First-principles data

RPBE//rev-vdW-DF2 gives the splitting of surface-bound CH3OH into surface-bound CH3O and H on the ruthenium (0001) surface already carrying 1.9 cyclopentadienyl ligands per square nanometer (1.59 nm² cell) (remark: the clean surface's cell may differ in width) an energy of the transition state less that on the clean surface, both relative to the gas of 0.03 eV.